Q: What does HSE06 (partly with r²SCAN force constants) + T-matrix and Boltzmann transport give for a Co dopant on a Si site in 4H-carborundum (4H phase, 1×10²⁰ defects/cm³ on Si h sites, -2 charge state, spin moment 3 μB each, excluding scattering by free carriers) (remark: the same calculation in r2SCAN missed its lab check on dopants that give free carriers; leaves out scattering by the defect's spin or reorientation; from a small supercell, whose images affect the defect strongly)?
A: The mode-averaged phonon scattering rate at 2 THz due solely to defect-induced mass disorder is 0.094 ns⁻¹, the mode-averaged phonon scattering rate at 3 THz due solely to defect-induced mass disorder is 0.56 ns⁻¹, the mode-averaged phonon scattering rate at 4 THz due solely to defect-induced mass disorder is 2.3 ns⁻¹, the mode-averaged phonon scattering rate at 6 THz due solely to defect-induced mass disorder is 30 ns⁻¹, the mode-averaged phonon scattering rate at 8 THz due solely to defect-induced mass disorder is 110 ns⁻¹ and the mode-averaged phonon scattering rate at 12 THz due solely to defect-induced mass disorder is 49 ns⁻¹.

Task: estimate the HSE06 (partly with r²SCAN force constants) + T-matrix and Boltzmann transport result for a C dopant on an O site in α-gallia (1×10²⁰ cm⁻³ defects in the +4 charge state, C displaced on relaxation into an interstitial–vacancy-like pair, without phonon–carrier scattering) (remark: the same calculation in r2SCAN missed its lab check on dopants that give free carriers).
Answer: mode-averaged phonon scattering rate at 1.5 THz due solely to defect-induced mass disorder 0.00070 ns⁻¹, mode-averaged phonon scattering rate at 2 THz due solely to defect-induced mass disorder 0.0021 ns⁻¹, mode-averaged phonon scattering rate at 3 THz due solely to defect-induced mass disorder 0.0091 ns⁻¹, mode-averaged phonon scattering rate at 4 THz due solely to defect-induced mass disorder 0.020 ns⁻¹, mode-averaged phonon scattering rate at 6 THz due solely to defect-induced mass disorder 0.016 ns⁻¹ and mode-averaged phonon scattering rate at 8 THz due solely to defect-induced mass disorder 0.37 ns⁻¹